RuPtO4 [Cmmm], at 2 GPa
functional: GGA-PBEsol
calculated bandgap: 0.00 eV

V₂MoCo₉ [P3̄m1]
functional: HSE06
calculated bandgap: 0.00 eV

Sr₂IrH₅ [I4mm]
functional: mBEEF
calculated bandgap: 0.90 eV

MoGaN₂ [P3m1]
functional: HSE06
calculated bandgap: 0.00 eV

Mg2SiO4 [Fd-3m], +3% biaxial strain in the (110) plane
functional: SCAN+rVV10
calculated bandgap: 5.28 eV
experiment: unstrained Mg2SiO4 (forsterite, Pnma): band gap 8.8 eV (298 K, approximate value)

BaMg₂Bi₂O₈ [R3̄]
functional: WC
calculated bandgap: 0.93 eV

Zr₂TaNbO₈F₂ [P2]
functional: HSE06
calculated bandgap: 4.83 eV

HfMoGe4 [C2/m]
functional: HSE03
calculated bandgap: 0.00 eV

ordered Cd₀.₂Mg₀.₈O [I4̄m2], +2.25% shear, axes [001] and [100]
functional: DD-r2SCANH
calculated bandgap: 4.86 eV

Ta₂RuN [P6̄m2]
functional: HSEsol
calculated bandgap: 0.00 eV

Sr₂TiPbO₆ [Fm3̄m], at the lattice parameters of Ba₂TiPbO₆
functional: HSE06
calculated bandgap: 2.90 eV

perovskite LaYO₃
functional: r²SCAN
calculated bandgap: 4.97 eV

MgCd₂SSe₂ [Cmc2₁]
functional: DD-r2SCANH
calculated bandgap: 3.05 eV

HfSiC₂ [P6₃mc]
functional: HSE06
calculated bandgap: 1.82 eV

InNbO₃ [R3m]
functional: GGA-PBEsol
calculated bandgap: 0.35 eV

Ti₂SnAsTe₂ [P4̄m2]
functional: GAM
calculated bandgap: 0.00 eV